{"formula": "W3MoS4Te4", "sg": "Pm, no. 6", "case": "neutral S-site vacancy (site 4 of 4), vs. pure elements, 24 atoms/cell", "xc": "PBE", "remark": "doubtful: it includes the strain energy of another functional's geometry", "energy of formation [eV]": 3.18}
{"formula": "MoGeSi", "sg": "I4mm", "case": "neutral C interstitial, 27-atom cell, from the pure elements", "xc": "PBE", "remark": "doubtful: it includes the strain energy of another functional's geometry", "energy of formation [eV]": 4.12}
{"formula": "Ba2SrTi3O9", "sg": "P4mm, no. 99", "case": "neutral O-site vacancy (site 2 of 6), vs. pure elements, 30 atoms/cell", "xc": "PBE", "energy of formation [eV]": 5.14}
{"formula": "GaAl3O6", "sg": "R3", "case": "neutral H interstitial, 40-atom cell, from the pure elements", "xc": "SevenNet-0 (machine-learned potential)", "energy of formation [eV]": 1.67}
{"formula": "WMo3Se2Te6", "sg": "P3m1, no. 156", "case": "neutral Mo-site vacancy (site 1 of 3), vs. pure elements, 36 atoms/cell", "xc": "rev-vdW-DF2", "remark": "doubtful: it includes the strain energy of another functional's geometry", "energy of formation [eV]": 3.66}
{"formula": "Ga2SbAs", "sg": "P3m1, no. 156", "case": "neutral Sb-site vacancy (site 1 of 3), vs. pure elements, 36 atoms/cell", "xc": "MACE-MPA-0 (machine-learned potential)", "energy of formation [eV]": 2.13}
{"formula": "MgCdTe2", "sg": "R3m", "case": "neutral Te-on-Mg antisite, 28-atom cell, from the pure elements", "xc": "SevenNet-l3i5 (machine-learned potential)", "energy of formation [eV]": 2.65}
{"formula": "CoPt2NiAl4", "sg": "Amm2, no. 38", "case": "neutral Co-site vacancy, biaxial ε∥ = +1.5%, (001) plane in the ordered lattice's basis, cell size 32 atoms, μi at pure-element values", "xc": "vdW-DF-cx", "remark": "doubtful: it includes the strain energy of another functional's geometry", "energy of formation [eV]": 0.78}